formula & case & theory & remark & specific resistance of the spin-up channel [fΩ m²] & spin-down resistance-area product [fΩ m²] \\
\hline
Co impurity at the bcc W Σ9 (114)[1-10] symmetric tilt GB & on W sites, solute coverage 4.69 atoms/nm² & r2SCAN + Landauer transport & this method missed its lab check on pure metals' clean boundaries; what a magnetic solute adds depends strongly on the functional; the functionals differ on the solute's moment; may not be converged & 3.41 & 2.85 \\